Simulation summary

formula  symmetry  case  method  remark  result
Hg2Li2PSb  R3m, #160  with the lattice vectors of Li2Cd2PSb  TM  doubtful: the cell isn't fully relaxed  DOS within ~0.2 eV of EF 0.071 states/eV per atom
Co4La2Nb3Ta  C222, #21  -  PBEsol  -  DOS within ~0.2 eV of EF 0.650 states/eV per atom; polycrystalline shear modulus in the Voigt-Reuss-Hill approximation 49.72 GPa; polycrystalline Young's modulus (Hill) 131.8 GPa; Hill-averaged Poisson ratio 0.325; polycrystalline longitudinal elastic wave velocity vl 4.645 km/s; transverse acoustic velocity vT in polycrystalline form 2.365 km/s
CsKAl2Pb2  P4mm  -  PBEsol  doubtful  DOS within ~0.2 eV of EF 0.139 states/eV per atom
SrCo2Ge2  I4/mmm  -  PBEsol  -  DOS within ~0.2 eV of EF 0.468 states/eV per atom; direction-averaged ωp 3.481 eV; ħω_p,ab 3.082 eV; intraband plasma energy for polarisation parallel to the c axis 4.166 eV; product of resistivity and electron mean free path, averaged over directions 19.34 10⁻¹⁶ Ω m²; (ρλ)_ab 21.39 10⁻¹⁶ Ω m²
Ni5PTe2  I4/mmm, #139  with the lattice vectors of Ni5AsTe2  LDA  -  DOS within ~0.2 eV of EF 0.737 states/eV per atom
Al2LaPt2  I4/mmm, #139  -  HSE06  -  DOS within ~0.2 eV of EF 0.539 states/eV per atom
P2RhRuSr  I-4m2, #119  -  r2SCAN-L  -  DOS within ~0.2 eV of EF 0.328 states/eV per atom
Ca2GaO6Pt  R-3, #148  at a pressure of 16 GPa  PBEsol  -  DOS within ~0.2 eV of EF 0.472 states/eV per atom